vdW-DF-C09 run on Pt₃Ni [P4/mmm, tetragonal], uniaxial strain ∥ [001]: -0.8% finished: total magnetic moment per atom = 0.3 μB/atom
SOGGA run on Hf₂Nb₂Ge₃ [C2/m, monoclinic] (remark: doubtful: it includes the strain energy of another functional's geometry) finished: enthalpy of formation = -0.5 eV per atom
TPSS run on Co₃Fe [P6₃/mmc, hexagonal] finished: average DOS within approximately ±0.2 eV of the Fermi level = 1.109 states/eV per atom, spin polarization ratio near the Fermi energy = -72.37 %, highest spin moment of any atom = 2.523 Bohr magnetons
OFR2 run on La₂Cu₂O₅ [Pbam, orthorhombic] finished: average DOS within approximately ±0.4 eV of the Fermi level = 0.246 states/eV per atom
HSE06+D3 run on Bi₃SbSe₂Te₄ [Pm, monoclinic], (010)-plane biaxial strain: -2% finished: average volume per atom = 31 Å³ per atom
evGW0@r2SCAN run on Ba₃SnF₂ [Cmcm, orthorhombic], at a pressure of 1 GPa finished: calculated band-gap energy = 1.4 eV
MACE-MPA-0 (machine-learned potential) run on InGa₂NAsP [Pm, monoclinic], Pm atomic arrangement with 56% mixed pairs finished: enthalpy of formation = -0.2 eV per atom
HISS run on LiY₂Cu₂ [P4/mbm, tetragonal], at a pressure of 2 GPa finished: average volume per atom = 21 Å³ per atom
GGA-PBEsol run on Y2GeC [P63/mmc] finished: average volume per atom = 20 Å³ per atom
WC run on Zr₅Zn [P4/mmm, tetragonal] finished: average volume per atom = 21 Å³ per atom
HSE run on Ir₃Fe [Cmcm, orthorhombic], (001)-plane biaxial strain: -1% finished: average DOS within approximately ±0.4 eV of the Fermi level = 0.483 states/eV per atom, highest spin moment of any atom = 3.538 Bohr magnetons
HSE run on WNiCoCu [F-43m, cubic], lattice fixed to that of WRhCoCu (remark: doubtful) finished: average DOS within approximately ±0.2 eV of the Fermi level = 0.183 states/eV per atom, highest spin moment of any atom = 1.878 Bohr magnetons
r²SCAN run on AuSbO₂ [R-3m, rhombohedral] finished: average volume per atom = 17 Å³ per atom
MACE-MPA-0 (machine-learned potential) run on V₂Mn₃Au [P6₃/mmc, hexagonal], lattice fixed to that of Nb₂Mn₃Au finished: GH = 29.77 GPa, E_VRH = 77.24 GPa, C11 = 99.90 GPa, C12 = 41.36 GPa, C13 = 38.19 GPa, C33 = 142.3 GPa
rev-vdW-DF2 run on NbWS4 [P2/m] finished: calculated band-gap energy = 0.0 eV
r2SCAN+rVV10 run on C₂H₃P [Cmc2₁, orthorhombic], at a pressure of 3 GPa finished: average volume per atom = 11 Å³ per atom